DFT results

We ran r2SCAN with HSE06 band edges on the tantalum interstitial in ferroelectric orthorhombic hafnia (remark: a lower state may be missing; spin-orbit coupling matters here, and is left out; less sure for a partly filled d or f shell; a charge may not be stable; the host's gap may be too narrow) and found that its ε(2+/3+) − Ev is 3.46 eV, its Ec − ε(2+/3+) is 2.62 eV, its ε(+/2+) − Ev is 3.50 eV and its Ec − ε(+/2+) is 2.58 eV.